DFT results

Calculations on a Si dangling bond with two Si back bonds and one O back bond near the Si(001)/HfO2 interface after H addition (0.6 Å inside the Si from interface 2, where its bottom (001) surface meets HfO2) with HSE06 (remark: one site in one model; a lower structure may be missing; this method missed its lab check) yield a binding energy E_b (> 0 if bound) with respect to the H interstitial 7.9 Å deep in Si, for E_F at the Si VBM of 1.82 eV, a binding energy relative to interstitial H at a depth of 7.9 Å in the Si (positive if bound) with the Fermi level at Si midgap of 2.70 eV and an E_bind w.r.t. interstitial H lying 7.9 Å into the Si (ε_F = E_CBM of Si, positive if exothermic) of 2.50 eV.